Computed values

* Cs3RbRh2O6 [C2/m]: r2SCAN+rVV10 shifted to the HSE06 gap calculated excess of the optical onset over the energy gap 0.02 eV, direct absorption onset at α = 10 μm⁻¹ 2.08 eV
* Rb₃TbY₂Te₆ (rubidium terbium yttrium telluride) [C2/m]: r2SCAN+rVV10 shifted to the HSE06 gap (remark: 4f levels left out) calculated excess of the optical onset over the energy gap 0.95 eV, direct absorption onset at α = 10 μm⁻¹ 2.98 eV, optical absorption coefficient for vertical transitions at a wavelength of 589 nm 0.00 per μm, theoretical maximum power conversion efficiency of a 0.5 μm thick solar cell from direct absorption 3.4 %
* MgV₅O₁₂ (magnesium vanadium oxide) [P1]: r2SCAN+U shifted to the HSE06 gap calculated excess of the optical onset over the energy gap 0.03 eV, direct absorption onset at α = 10 μm⁻¹ 2.36 eV, optical absorption coefficient for vertical transitions at a wavelength of 589 nm 1.4 per μm, theoretical maximum power conversion efficiency of a 0.5 μm thick solar cell from direct absorption 20.1 %
* KTmTe₂ (potassium thulium telluride) [R3̄m]: r2SCAN+rVV10 shifted to the HSE06 gap (remark: 4f levels left out) calculated excess of the optical onset over the energy gap 1.14 eV, direct absorption onset at α = 10 μm⁻¹ 3.14 eV, optical absorption coefficient for vertical transitions at a wavelength of 589 nm 0.00 per μm, theoretical maximum power conversion efficiency of a 0.5 μm thick solar cell from direct absorption 1.9 %